fluorinated bixbyite In2O3(111), F areal density 3.4 × 10¹⁴ cm⁻², reaction In* + F* + Al(CH3)3(g) → In(CH3)* + AlF(CH3)2(g) at a top In atom (originally bonded to 3 O and 3 F), 1.78 nm² surface cell / rev-vdW-DF2//r2SCAN+rVV10 (remark: not checked against measurements; a state may be metastable) / ΔE_uptake of the ligand -0.21 eV
4-atom Al cluster on a free-standing MoS2 monolayer with 1/16 of the top-layer S atoms removed, most stable 3D or vertical isomer / r2SCAN+rVV10 / minimum Al-Al interatomic distance in the cluster 2.57 Å / distance to the nearest surface S atom 2.38 Å / Bader net charge on the supported cluster (positive = electron-deficient) 2.64 e / Hirshfeld net spin population N↑ − N↓ of the cluster 0.0 μ_B / adhesion energy of the cluster to the support, without cluster relaxation energy (positive = attractive) 5.74 eV
gaseous Si(nPr)F2, name: difluoro(propyl)silicon / ωB97X-D3(BJ) / zero-point energy EZP 2.729 eV
the reaction CH2* → CH* + H* on Si-terminated C54-TiSi2(111) / rev-vdW-DF2 (remark: this method missed its lab check) / intrinsic activation energy of the surface step, from the adsorbed reactant 0.64 eV
cubic BAs [F-43m], vacancy of As next to a vacancy of B, in its lowest form at each charge / HSE06 (remark: not checked against measurements) / P_min (q = +1, EF at VBM), lowest principal value of the elastic dipole tensor Pij (P > 0 for expansion) -0.1 eV / P2 (principal elastic dipole components ordered P1 ≤ P2 ≤ P3, positive = expansive), q = +1, EF = E_VBM -0.1 eV / P_max(q = +1, EF = E_VBM), largest eigenvalue of the elastic dipole tensor (positive = expansion) 4.1 eV
H2S on W(110) precovered with 0.5 ML O in threefold hollow sites, (2×1) cell, undissociated, 0.88 molecules/nm² / vdW-DF2 (remark: not checked against measurements; at best metastable, as a reacted form is lower in r2SCAN+rVV10) / ΔE_ads (negative means binding) -0.41 eV
Si–N bond rupture upon NH3 attack on the silicon nitride model compound Si(OH)3-NHSiH3 in aqueous media, plus 3 explicit H2O, etchant conc. 1 M, proceeding associatively / ωB97M-V/C-PCM//B3LYP-D4 (remark: this method missed its lab check; ωB97M-V's Si-N barriers are far below those from measured etch rates) / effective activation Gibbs energy at 25 °C (maximum rise above the lowest preceding minimum, reactants included) 86.3 kJ mol⁻¹ / log₁₀(k_TST/s⁻¹) per bond (25 °C, [etchant] = 1 M) -2.3
gas-phase reaction Sn(OMe)2 → Sn(OMe) + OMe / ωB97M-V//PBE0-D3(BJ) (remark: not checked against measurements) / BDE_298 335.8 kJ mol⁻¹ / ΔGr at 298 K and 1 bar 288 kJ mol⁻¹ / ΔGr at 500 K and 1 bar 255 kJ mol⁻¹ / ΔGr at 700 K and 1 bar 221 kJ mol⁻¹
Al(N(CH3)2) on the Al/Ni-terminated NiAl(110) surface / rev-vdW-DF2 / shortest interfacial Al–Ni bond, adsorbate Al to surface Ni 2.35 Å / shortest bond from adsorbate Al to surface Al 2.79 Å / intra-adsorbate Al–N bond length 1.78 Å / intra-adsorbate C–N bond length 1.45 Å
InGaZnO4 [No. 10], Li_Zn–F_O center, ordered-cation model, ground-state structure for each q / HSEsol (remark: the supercell may bias an open shell's anisotropy; not checked against measurements) / P_min (q = +2, EF at VBM), lowest principal value of the elastic dipole tensor Pij (P > 0 for expansion) 1.3 eV / P2 (principal elastic dipole components ordered P1 ≤ P2 ≤ P3, positive = expansive), q = +2, EF = E_VBM 5.2 eV / P_max(q = +2, EF = E_VBM), largest eigenvalue of the elastic dipole tensor (positive = expansion) 10.4 eV
thermal ALD process for Mo3Si with MoCl5 as the first precursor and SiH3Cl as the second reactant on Si-terminated Mo3Si(110), doses: 10 Pa for 2 s then 100 Pa for 10 s, with 5 s purges / a mean-field microkinetic model on RPBE//rev-vdW-DF2 (worse than guessing on published processes) (remark: this model missed its lab check; some by-products' volatility is assumed; etching; that may be false, as this functional puts deposition too far uphill; the amount may depend on the film's assumed reach; etching may be this functional's error) / net GPC (Mo, 200 °C) -0.59 atoms/nm² / net GPC (Si, 200 °C) -0.20 atoms/nm² / net GPC (Mo, 300 °C) -11 atoms/nm² / net GPC (Si, 300 °C) -3.8 atoms/nm² / net GPC (Mo, 400 °C) -11 atoms/nm² / net GPC (Si, 400 °C) -3.8 atoms/nm²
amorphous MoO3, OH coverage 4.1 nm⁻² (native MoOx model), inhibitor layer of butanethiol (bound by BuSH + OH* → C4H9S* + H2O), 1.46 nm² supercell / rev-vdW-DF2//r2SCAN+rVV10 (remark: r2SCAN+rVV10 missed its lab check on layers' densities and losses; one patch of a glass that a learned potential made; the full layer is unfavourable at 200 °C and 100 Pa; this layer may not form) / incremental reaction energy per molecule from 3.4 to 4.1 molecules per nm² 0.22 eV
alpha-Al2O3 [No. 167], In_i, in the most stable geometry along its diffusion pathway / HSE06 (remark: not checked against measurements) / relaxation volume (charge state +3, electron reservoir at the VBM) 23.0 Å^3 / ΔV_rel (q = +3, EF = EC) 47.6 Å^3
HfSi2 [No. 63], 0.2 at.% Si-rich / PBEsol + transition-state theory with r2SCAN vibrations (remark: the same calculation in r2SCAN missed its lab check on diffusion in compounds; a lower path may exist) / Arrhenius activation energy of the a-axis net-transport diffusion coefficient (not the tracer one) of Hf at 300 °C 3.83 eV / log₁₀(Da / cm² s⁻¹) for net Hf transport at 100 °C (non-tracer) -53.4 / log₁₀(Da / cm² s⁻¹) for net Hf transport at 300 °C (non-tracer) -35.4 / log₁₀(Da / cm² s⁻¹) for net Hf transport at 400 °C (non-tracer) -30.4
amorphous Ga-Zn oxide (Ga:Zn = 1:2), O atom (neighbours Zn at 1.92 Å (which has 4 O), Zn at 1.97 Å (4 O), Zn at 1.97 Å (4 O); 2.54 Å from the defect) at interstitial H (charge 0; as H on metal; nearest metals Zn at 1.8 Å, Zn at 1.8 Å, Zn at 2.0 Å, Zn at 2.6 Å and Ga at 2.8 Å) / LAK on r2SCAN geometries (remark: a learned potential made the glass; the structure isn't a minimum in HSE06; this form is never the stable one in HSE06) / ¹⁷O isotropic hyperfine coupling constant -30.9 MHz / ¹⁷O hyperfine tensor eigenvalue closest to zero -5.4 MHz / intermediate-magnitude principal component of the oxygen-17 hyperfine interaction -6.3 MHz / ¹⁷O hyperfine coupling Azz (largest-magnitude principal value) -81.1 MHz
GaN, As_Ga, lowest-energy structure taken separately for each charge / r2SCAN (remark: not checked against measurements) / relaxation volume (charge state +2, electron reservoir at the VBM) 1.0 Å^3 / ΔV_rel (q = +2, EF = EC) 12.4 Å^3 / biaxial strain coefficient of the formation energy ((001) plane, tensile strain positive) in charge state +2, Fermi energy at the valence-band maximum -78 meV/% / strain coefficient of the formation energy for uniaxial stress along [100], tension positive, charge state q = +2, EF = VBM -26 meV/%